First-principles data

CdGe2Br6 in C2/m, No. 12 by rVV10 (remark: doubtful) → CBM effective mass 0.65 m_0
Rb2KNaPt2C4 in Cm by HSE06 → CBM effective mass 0.31 m_0
FrRuCl6 in R-3 by HSE06 (remark: not the ground state; doubtful) → CBM effective mass 2.22 m_0
ordered Zn2SbI0.5Br0.5 in I-4, No. 82 by PBEsol → CBM effective mass 0.09 m_0
ordered AsSeBr0.75Cl0.25 in Cm, No. 8 by TASK → CBM effective mass 0.48 m_0
SrSnS2 in Cm, No. 8 by PBEsol (remark: doubtful: the gap is so narrow that the bands may be inverted) → CBM effective mass 0.15 m_0
H2InI3Br2 in P1, No. 1 by r2SCAN+D4 → CBM effective mass 0.91 m_0
BeZnGe2P2As2 in P1, No. 1 by MS-PBEl (remark: doubtful) → CBM effective mass 0.24 m_0
Pb3GeS3Se in R3m, No. 160 by HLE17 → CBM effective mass 0.23 m_0
LiAl2BiO6 in R3 by r2SCAN → CBM effective mass 0.42 m_0
Li3AgBr3I in Cm, No. 8 by optB88-vdW → CBM effective mass 0.37 m_0
ScWN3 in P21/m, No. 11 by r2SCAN → CBM effective mass 0.73 m_0
Ag2HgSiS2Se2 in Fmm2, No. 42 by r2SCAN → CBM effective mass 0.13 m_0
RbLi2F3 in Immm by LDA → CBM effective mass 0.56 m_0
MgBeSi2As4 in I-4, No. 82 by LDA → CBM effective mass 0.42 m_0
HgSiAsH in P3m1 by r2SCAN+rVV10 → CBM effective mass 0.25 m_0
Ba3SeO6 in R-3, No. 148 by r2SCAN → CBM effective mass 0.61 m_0
AgRhS2 in R-3m by r2SCAN → CBM effective mass 0.30 m_0
Mg2AsSbO6 in R-3, No. 148 by HSE06 → CBM effective mass 0.42 m_0
Al2S2Se in Immm, No. 71 by PBEsol → CBM effective mass 0.45 m_0
RbScC2S5O in P1, No. 1 by r2SCAN (remark: doubtful) → CBM effective mass 1.38 m_0
CdZn2STe2 in I-4m2, No. 119 by GLLB-SC → CBM effective mass 0.11 m_0
InGeS3 in C2/m, No. 12 by TASK → CBM effective mass 0.34 m_0
Rh4As4SeS3 in R3 by r2SCAN → CBM effective mass 0.52 m_0
BaSiF6 in Fm-3m by LDA → CBM effective mass 0.61 m_0
Cs3AgO2 in Ibam by PBEsol → CBM effective mass 0.71 m_0
LiCuP2 in C2/m, No. 12 by r2SCAN (remark: doubtful: the gap is so narrow that the bands may be inverted) → CBM effective mass 0.28 m_0
ZrRhBi in F-43m by MS0 → CBM effective mass 1.56 m_0
Na2SrPbI6 in R3, No. 146 by HSE06 (remark: doubtful) → CBM effective mass 1.29 m_0
NaFeO6Cl in P312, No. 149 by SCAN (remark: doubtful) → CBM effective mass 5.52 m_0
SrYNO in P4/mmm, No. 123 by LDA (remark: doubtful) → CBM effective mass 0.20 m_0
MgSc2O4 in R3m, No. 160 by PBEsol → CBM effective mass 0.95 m_0